DFT results

huanzalaite (MgWO4), substitutional Ni on the Mg site, sublattice concentration 1/8
functional: HSE06 hybrid DFT
a-axis lattice constant: 4.682 Å
lattice constant b: 5.683 Å
unit-cell edge length c: 4.915 Å
⟨d_NN⟩ (dopant site, 6-fold coordination): 2.082 Å
ΔV/V (per-atom volumes): -0.275 %

Pb3Ga3Ge2SbO14 (space group P321)
functional: r2SCAN meta-GGA
a-axis lattice constant: 8.464 Å
unit-cell edge length c: 5.126 Å

Zn2Cr3GaSe8 (space group R-3m)
functional: r2SCAN meta-GGA
remark: not the ground state
a-axis lattice constant: 7.477 Å
unit-cell edge length c: 18.33 Å

GeP, substitutional Si on the P site in a sheet, sublattice concentration 1/24
functional: r2SCAN meta-GGA
a-axis lattice constant: 3.646 Å
geometric thickness (center to center of the outermost atoms): 4.540 Å
⟨d_NN⟩ (dopant site, 3-fold coordination): 2.352 Å
relative variation of the area per atom: 0.803 %